When KRbCd2Ir2Cl12 in No. 5 is calculated with DFT (r2SCAN) (remark: doubtful), the mean electron mass is 4.23 electron masses.

When HfTi4C5 in No. 12 is calculated with PET-OMat-S (machine-learned potential), the lowest optical phonon at the zone centre (negative if imaginary) is 173.8 cm⁻¹.

We ran HSE06+D3(BJ) on As_Te in HfTaSe3Te in No. 156 (sublattice concentration 1/4) (remark: doubtful: it includes the strain energy of another functional's geometry) and found that its substitution energy is 0.45 eV.

When a (100)-oriented CsCaBr3 surface in No. 63 (t_film = 8.6 Å) is calculated with DFT (r2SCAN), the ionization potential is 6.08 eV.

We ran DFT (r2SCAN) on neutral V_Ta in Hf3Ta2NbC6 in No. 2 (24-atom supercell, referenced to the pure elements) and found that its defect formation energy is 6.72 eV.

When neutral As_i in Ga9NAs8 in No. 157 (36-atom supercell, referenced to the pure elements) is calculated with DFT (PBEsol) (remark: doubtful), the defect formation energy is 2.22 eV.

When the (010) surface of NaO3 in Imm2 (13.5 Å film) is calculated with DFT (r2SCAN), the work function is 5.53 eV.

When Cd_In in MgSc2In in No. 123 (sublattice concentration 1/8) is calculated with DFT (PBEsol), the density of states within about 0.4 eV of the Fermi level is 0.897 states/eV per atom.

We ran RS-DDH on Pb6Se5Te in No. 47 and found that its calculated widest gap near the Fermi level is 0.464 eV and its calculated gap between filled and empty levels is 0.464 eV.

We ran DFT (r2SCAN) on a (11-20)-oriented SrIr2CuGa4 surface in No. 166 (t_film = 4.2 Å) and found that its mean distance to the nearest neighbour is 2.544 Å, its distance between the film's outermost nuclei is 2.687 Å and its shortest distance between two atoms is 2.411 Å.

We ran PET-OMat-S (machine-learned potential) on Ru2PtNiAl4 in No. 25 and found that its volume is 13.4 Å³ per atom.

When Hf2Ti6C5 in No. 8 is calculated with hybrid DFT (HSE06), the density of states within about 0.4 eV of the Fermi level is 0.344 states/eV per atom.